DFT results

rhombohedral BiMgSb2 (space group R-3m, No. 166) / r2SCAN+rVV10 / mass density: 6.94 g/cm³ / ΔE vs. competing phases: 140 meV atom⁻¹ / atomisation energy per atom: 2.56 eV atom⁻¹ / density of states at the Fermi level: 0.58 per eV per atom
Mg2IrTcO6 (space group R3) / r²SCAN / mass density: 6.89 g/cm³ / ΔE vs. competing phases: 75 meV atom⁻¹ / atomisation energy per atom: 5.29 eV atom⁻¹ / density of states at the Fermi level: 0.31 per eV per atom
InNbO3 (space group Fd-3m) / r²SCAN / mass density: 5.74 g/cm³ / ΔE vs. competing phases: 69 meV atom⁻¹ / atomisation energy per atom: 5.75 eV atom⁻¹ / density of states at the Fermi level: 0.05 per eV per atom
hexagonal AlN (space group P63mc, No. 186) / r²SCAN / mass density: 2.21 g/cm³ / ΔE vs. competing phases: 577 meV atom⁻¹ / atomisation energy per atom: 5.24 eV atom⁻¹ [observed: AlN (cph, P63mc): density = 3.27 g/cm³ (from lattice parameter); AlN (hexagonal, P63mc): cohesive energy = 5.8 eV per atom (atomization energy from thermochemical data at 298 K)]
trigonal PdBa2Cs6 (space group P-3m1, No. 164) / r2SCAN+rVV10 / mass density: 2.64 g/cm³ / ΔE vs. competing phases: 48 meV atom⁻¹ / atomisation energy per atom: 1.60 eV atom⁻¹ / density of states at the Fermi level: 0.94 per eV per atom
tetragonal Ga2NbLi (space group P4/mmm, No. 123) / GGA-PBEsol / mass density: 6.73 g/cm³ / density of states at the Fermi level: 0.25 per eV per atom
CaMgZn2O4 (space group Cmmm) / r²SCAN / mass density: 5.11 g/cm³ / atomisation energy per atom: 4.53 eV atom⁻¹
cubic BeNiP (space group F-43m, No. 216) / r²SCAN / mass density: 4.87 g/cm³ / ΔE vs. competing phases: 8 meV atom⁻¹ / atomisation energy per atom: 4.39 eV atom⁻¹ / density of states at the Fermi level: 0.32 per eV per atom
trigonal Nb3As2Te2 (space group P-3m1, No. 164) / r2SCAN+rVV10 / mass density: 7.52 g/cm³ / ΔE vs. competing phases: 52 meV atom⁻¹ / atomisation energy per atom: 5.12 eV atom⁻¹ / density of states at the Fermi level: 0.54 per eV per atom
SrCa3Sb4 (space group P-62m) / r²SCAN / mass density: 4.25 g/cm³ / ΔE vs. competing phases: 2 meV atom⁻¹ / atomisation energy per atom: 3.38 eV atom⁻¹ / density of states at the Fermi level: 0.14 per eV per atom
B2 PdCu (space group Pm-3m) / r²SCAN / mass density: 10.67 g/cm³ / ΔE vs. competing phases: -15 meV atom⁻¹ / atomisation energy per atom: 4.12 eV atom⁻¹ / density of states at the Fermi level: 0.55 per eV per atom
tetragonal SrB5C (space group P4mm, No. 99) / r²SCAN / mass density: 3.71 g/cm³ / ΔE vs. competing phases: 154 meV atom⁻¹ / atomisation energy per atom: 6.08 eV atom⁻¹ / density of states at the Fermi level: 0.11 per eV per atom
CuCd (space group Pm-3m) / r2SCAN+rVV10 / mass density: 9.48 g/cm³ / ΔE vs. competing phases: 65 meV atom⁻¹ / atomisation energy per atom: 2.69 eV atom⁻¹ / density of states at the Fermi level: 0.25 per eV per atom
triclinic Al5S8H (space group P1, No. 1) / r²SCAN / mass density: 2.07 g/cm³ / atomisation energy per atom: 4.23 eV atom⁻¹
MgGaAlO4 (space group Imma) / r²SCAN / mass density: 4.55 g/cm³ / ΔE vs. competing phases: 18 meV atom⁻¹ / atomisation energy per atom: 5.61 eV atom⁻¹
sulvanite-type TaCu3Se4 / r2SCAN+rVV10 / mass density: 6.45 g/cm³ / ΔE vs. competing phases: -67 meV atom⁻¹ / atomisation energy per atom: 4.51 eV atom⁻¹